compound & space group & system & functional & remark & result \\
\hline
anti-K2NiF4-type Ca4Bi2O & - & gap: G0W0, wavelength: 365, period: 100, width: 30, height: 150 & Meep, on r2SCAN+rVV10 with the gap of G0W0 from r2SCAN & - & 365 nm extinction ratio as a wire-grid polarizer 19.9 dB; wire-grid transmittance T at λ = 365 nm 70 % \\
MnAl3 & P63/mmc, hexagonal & - & Meep, on r2SCAN+rVV10 & - & 365 nm extinction ratio as a wire-grid polarizer 34.6 dB; wire-grid transmittance T at λ = 365 nm 68 % \\
delafossite CuFeO2 & R-3m, rhombohedral & - & Meep, on r2SCAN+U with the gap of HSE06 & - & 365 nm extinction ratio as a wire-grid polarizer 11.0 dB; wire-grid transmittance T at λ = 365 nm 78 % \\
HfZr5N4 & C2/m & - & Meep, on r2SCAN & - & 365 nm extinction ratio as a wire-grid polarizer 21.7 dB; wire-grid transmittance T at λ = 365 nm 64 % \\
Tm5Zn2Te2 & Cmce & - & Meep, on r2SCAN & - & 365 nm extinction ratio as a wire-grid polarizer 17.3 dB; wire-grid transmittance T at λ = 365 nm 68 % \\
Zr2Co2In & P4/mbm, tetragonal & - & Meep, on r2SCAN & - & 365 nm extinction ratio as a wire-grid polarizer 31.4 dB; wire-grid transmittance T at λ = 365 nm 67 % \\
SrZnSb2 & Pnma & - & Meep, on r2SCAN+rVV10 & - & 365 nm extinction ratio as a wire-grid polarizer 36.1 dB; wire-grid transmittance T at λ = 365 nm 64 % \\
Fe2(PO4)Cl & C2/c & - & Meep, on r2SCAN+U with the gap of HSE06 & - & 365 nm extinction ratio as a wire-grid polarizer 0.0 dB; wire-grid transmittance T at λ = 365 nm 96 % \\
Sc2Zr3Ge4 & Pnma, orthorhombic & gap: HSE06, wavelength: 365, period: 100, width: 30, height: 150 & Meep, on r2SCAN & - & 365 nm extinction ratio as a wire-grid polarizer 28.9 dB; wire-grid transmittance T at λ = 365 nm 65 % \\
Ti2SnN & P63/mmc, hexagonal & - & Meep, on r2SCAN & - & 365 nm extinction ratio as a wire-grid polarizer 29.7 dB; wire-grid transmittance T at λ = 365 nm 65 % \\
Sc5O7 & C2/m, monoclinic & - & Meep, on r2SCAN & - & 365 nm extinction ratio as a wire-grid polarizer 0.3 dB; wire-grid transmittance T at λ = 365 nm 95 % \\
MgZrAl2 & P4/mmm, tetragonal & - & Meep, on r2SCAN & - & 365 nm extinction ratio as a wire-grid polarizer 31.6 dB; wire-grid transmittance T at λ = 365 nm 65 % \\
Cu3SbSe4 & I-42m & - & Meep, on r2SCAN+rVV10 & - & 365 nm extinction ratio as a wire-grid polarizer 19.3 dB; wire-grid transmittance T at λ = 365 nm 67 % \\
Sc6Ga2N & Fm-3m, cubic & - & Meep, on r2SCAN & - & 365 nm extinction ratio as a wire-grid polarizer 17.7 dB; wire-grid transmittance T at λ = 365 nm 63 % \\
RuAl2 & I4/mmm & - & Meep, on r2SCAN & - & 365 nm extinction ratio as a wire-grid polarizer 53.5 dB; wire-grid transmittance T at λ = 365 nm 57 % \\
MgAs2 & P21/c & - & Meep, on r2SCAN+rVV10 with the gap of HSE06 & - & 365 nm extinction ratio as a wire-grid polarizer 18.4 dB; wire-grid transmittance T at λ = 365 nm 72 % \\
MnIrO4 & Cmmm, orthorhombic & - & Meep, on r2SCAN & - & 365 nm extinction ratio as a wire-grid polarizer 12.8 dB; wire-grid transmittance T at λ = 365 nm 62 % \\
Sn2Te5 & C2/m, monoclinic & gap: own, wavelength: 365, period: 100, width: 30, height: 150 & Meep, on r2SCAN & - & 365 nm extinction ratio as a wire-grid polarizer 30.6 dB; wire-grid transmittance T at λ = 365 nm 67 % \\
ScPt2 & I41/amd, tetragonal & - & Meep, on r2SCAN & - & 365 nm extinction ratio as a wire-grid polarizer 35.2 dB; wire-grid transmittance T at λ = 365 nm 65 % \\
SrPdCu & Imma, orthorhombic & - & Meep, on r2SCAN & - & 365 nm extinction ratio as a wire-grid polarizer 19.1 dB; wire-grid transmittance T at λ = 365 nm 63 % \\
Zr3Ag4Zn2 & Cccm, orthorhombic & - & Meep, on r2SCAN & - & 365 nm extinction ratio as a wire-grid polarizer 21.7 dB; wire-grid transmittance T at λ = 365 nm 66 % \\
trirutile CoTa2O6 & - & - & Meep, on r2SCAN+U with the gap of HSE06 & - & 365 nm extinction ratio as a wire-grid polarizer 0.2 dB; wire-grid transmittance T at λ = 365 nm 96 % \\
Hf4C3O & R-3m & - & Meep, on r2SCAN & - & 365 nm extinction ratio as a wire-grid polarizer 21.4 dB; wire-grid transmittance T at λ = 365 nm 69 % \\
orthorhombic YNiO3 perovskite & - & - & Meep, on r2SCAN & - & 365 nm extinction ratio as a wire-grid polarizer 9.3 dB; wire-grid transmittance T at λ = 365 nm 66 % \\
Ti6ON2 & P42/mnm, tetragonal & - & Meep, on r2SCAN & - & 365 nm extinction ratio as a wire-grid polarizer 25.2 dB; wire-grid transmittance T at λ = 365 nm 65 % \\
FePtO4 & Cmmm, orthorhombic & - & Meep, on r2SCAN+U & - & 365 nm extinction ratio as a wire-grid polarizer 16.4 dB; wire-grid transmittance T at λ = 365 nm 71 % \\
Th2Co6B & Fm-3m, cubic & - & Meep, on r2SCAN & - & 365 nm extinction ratio as a wire-grid polarizer 43.3 dB; wire-grid transmittance T at λ = 365 nm 62 % \\
LiSc3O4 & I4/mmm, tetragonal & gap: HSE06, wavelength: 365, period: 100, width: 30, height: 150 & an index that was given by hand & with an index that was given by hand & 365 nm extinction ratio as a wire-grid polarizer 0.0 dB; wire-grid transmittance T at λ = 365 nm 59 %; film n at 365 nm 0.96; film extinction coefficient at 365 nm 0.32 \\
CaAgSb & Pnma & - & Meep, on r2SCAN with the gap of HSE06 & - & 365 nm extinction ratio as a wire-grid polarizer 39.4 dB; wire-grid transmittance T at λ = 365 nm 64 % \\
BiCrTeO6 & P-31c, trigonal & - & Meep, on r2SCAN with the gap of HSE06 & - & 365 nm extinction ratio as a wire-grid polarizer 0.1 dB; wire-grid transmittance T at λ = 365 nm 96 % \\
Bi5Fe2O12 & C2/m, monoclinic & - & Meep, on r2SCAN & - & 365 nm extinction ratio as a wire-grid polarizer 9.0 dB; wire-grid transmittance T at λ = 365 nm 77 % \\
Y3HgTe2 & Immm & - & Meep, on r2SCAN+rVV10 & - & 365 nm extinction ratio as a wire-grid polarizer 20.1 dB; wire-grid transmittance T at λ = 365 nm 66 % \\